Simulation summary

Mg$_{2}$NiS$_{2}$O$_{2}$ (Cmmm, no. 65) by PBEsol+U (remark: doubtful: it includes the strain energy of another functional's geometry) → ΔH$_{mix}$ relative to Mg$_{2}$NiO$_{4}$ (Cmmm) and Mg$_{2}$NiS$_{4}$ (Cmmm) 42.18 meV atom⁻¹